Simulation summary

r²SCAN+rVV10 on rescaled rev-vdW-DF2 geometries gives inward N diffusion at the tetragonal MoSi₂(110) surface with Mo/Si termination (the most weakly bound atom of an adsorbed layer of 9.3 N atoms/nm² (5 per cell), with the others left on the surface, from its most stable site up to 2.15 Å deep to that 2.15 to 4.3 Å deep) (remark: not checked against measurements; the layer reconstructs the surface, and other reconstructions may be lower; a whole plane shifted sideways, so it may depend on the slab's size) an overall activation energy (no ZPE) of 4.01 eV.
rev-vdW-DF2//r²SCAN+rVV10 gives the ligand transfer F* + AlCl(CH3)2 → CH3* + AlFCl(CH3), which hands CH3 to a top Hf atom (originally bonded to 6 F; already with 2 CH3 in place of as many F) on HfF4(100) (1.52 nm² cell) (remark: r2SCAN+rVV10 missed its lab check on barriers; a lower path may exist; other bonds change too; the barrier may be largely the molecule's release from another site; the product has a lower form) a maximum energy climb along the path through desorption, from any state to a later one of 2.90 eV.
r²SCAN+rVV10 on rescaled rev-vdW-DF2 geometries predicts that inward diffusion of H at the ferromagnetic Ni(111) surface (the most weakly bound atom of an adsorbed layer of 10.5 H atoms/nm² (5 per cell), with the others left on the surface, from its most stable site on the surface to that up to 2.15 Å deep) (remark: not checked against measurements) has an overall activation energy (no ZPE) of 0.86 eV.
RPBE//r²SCAN+rVV10 gives the etch step *NH2 + *NH → *N + NH3(g) (NH3 forming from NH2 and a neighbouring NH; once the site has reacted with 3 HCl) on bare cubic TaN(100), distorted (1.54 nm² cell) (remark: not checked against measurements; a better way to the gas may need less; a higher saddle may lie on the way; its electronic state is in doubt; other bonds change too; the ideal slab's distortion is peculiar to this cell; the initial surface may have a lower form; the reference surface relaxed to a lower form; the saddle covers only a later part of the step) a maximum energy climb along the path through desorption, from any state to a later one of 1.23 eV.
r²SCAN+rVV10 gives the reaction O-Sb(OEt)2* + Se(SiMe3)2 → O-Sb(OEt)(Se(SiMe3))* + SiMe3(OEt) (ligand swap with a co-reactant; following O-H* + Sb(OEt)3 → O-Sb(OEt)2* + EtOH; the grafted Sb is bonded to one O of the surface) on hydroxylated α-cristobalite SiO₂(101) with 4.9 single silanols per nm² (1.63 nm² cell) (remark: not checked against measurements; includes a rearrangement after desorption) an overall barrier height, largest energy difference between any state and a later, higher one, counting desorption of 0.93 eV.
ωB97M-V//r²SCAN+rVV10 predicts that the ligand transfer F* + BF2Cl → Cl* + BF3, which hands Cl to a top La atom (originally bonded to 9 F) on LaF₃ (0001) surface (1.33 nm² cell) (remark: r2SCAN+rVV10 missed its lab check on barriers; a higher saddle may lie on the way; a lower path may exist; a more strongly bound state lies off this path) has a maximum energy climb along the path through desorption, from any state to a later one of 0.51 eV.
rev-vdW-DF2//r²SCAN+rVV10 predicts that the etch step *Ga + *OH + HBr(g) → *Ga-Br + H2O(g) (HBr turning OH into H2O) on hydroxylated β-Ga₂O₃(010) with surface densities of 5.8 nm⁻² terminal OH and 5.8 nm⁻² bridging OH (1.37 nm² cell) (remark: not checked against measurements; a barrierless path may exist; a better way to the gas may need less; a higher saddle may lie on the way; the saddle covers only a later part of the step) has an overall activation barrier including desorption (largest uphill energy difference from any state to a later one) of 1.22 eV.
BEEF-vdW on rescaled rev-vdW-DF2 geometries predicts that upward diffusion of subsurface nitrogen at the Co/Si-terminated (100) facet of CoSi (1.3 N atoms/nm², from its most stable site up to 2.15 Å deep to that on the surface) (remark: not checked against measurements) has an overall activation energy (no ZPE) of 0.53 eV.
rev-vdW-DF2//r²SCAN+rVV10 predicts that the ligand transfer F* + Si(CH3)4 → CH3* + SiF(CH3)3, which hands CH3 to a top Al atom (originally bonded to 5 F) on (11-20) surface of α-AlF₃ (1.39 nm² cell) (remark: r2SCAN+rVV10 missed its lab check on barriers; a more strongly bound state lies off this path) has a maximum energy climb along the path through desorption, from any state to a later one of 1.07 eV.
RPBE//r²SCAN+rVV10 gives the etch step *Mg + *OH + HCl(g) → *Mg-Cl + H2O(g) (HCl turning OH into H2O; once the site has reacted with 1 HCl) on MgO(100) (clean surface) (1.41 nm² cell) (remark: not checked against measurements; a higher saddle may lie on the way; includes a rearrangement after desorption) an overall activation barrier including desorption (largest uphill energy difference from any state to a later one) of 0.96 eV.
RPBE//r²SCAN+rVV10 predicts that the etch step *RuCl3 + *Cl → RuCl4(g) (the Ru is an adatom, and takes Cl from the terrace) on Ru(10-10) with 1.1 Cl/nm² on the terrace (0.92 nm² cell) (remark: not checked against measurements; a structure isn't fully relaxed; its electronic state is in doubt; r2SCAN+rVV10's magnetism here may be an artefact; the open-shell product is less sure) has a maximum energy climb along the path through desorption, from any state to a later one of 6.01 eV.
r²SCAN+rVV10 on rescaled rev-vdW-DF2 geometries predicts that N diffusion into the W(100) surface (1.2 N atoms/nm², from its most stable site up to 2.15 Å deep to that 2.15 to 4.3 Å deep) (remark: the same calculation in rev-vdW-DF2 missed its lab check) has an overall activation energy (no ZPE) of 1.50 eV.
BEEF-vdW on rescaled rev-vdW-DF2 geometries predicts that outward diffusion of N at the Al/Ni-terminated NiAl(110) surface (the most weakly bound atom of an adsorbed layer of 10.0 N atoms/nm² (7 per cell), with the others left on the surface, from its most stable site 2.15 to 4.3 Å deep to that up to 2.15 Å deep) (remark: not checked against measurements; the layer reconstructs the surface, and other reconstructions may be lower) has an overall activation energy (no ZPE) of 0.09 eV.
RPBE on rescaled rev-vdW-DF2 geometries predicts that N out-diffusion at the stepped Rh(211) surface (1.4 N atoms/nm², from its most stable site up to 2.15 Å deep to that on the surface) (remark: the same calculation in rev-vdW-DF2 missed its lab check) has an overall activation energy (no ZPE) of 0.20 eV.
BEEF-vdW on rescaled rev-vdW-DF2 geometries predicts that H diffusion into the Si/Ti-terminated Ti₅Si₃(0001) surface (2.1 H atoms/nm², from its most stable site on the surface to that up to 2.15 Å deep) (remark: not checked against measurements) has an overall activation energy (no ZPE) of 0.85 eV.
rev-vdW-DF2//r²SCAN+rVV10 gives the etch step (*N)2(*NH)SiH + HF(g) + NH3(g) → (*N)(*NH)SiHF + *NH + NH3(g) (HF breaking the Si-N back bond (to *N), with NH3 as the proton's relay) on β-Si₃N₄(0001) at 6.0 Si-H/nm² plus 6.0 NH/nm² (1.50 nm² cell) (remark: r2SCAN+rVV10 missed its lab check on barriers; a better way to the gas may need less) an overall activation barrier including desorption (largest uphill energy difference from any state to a later one) of 1.19 eV.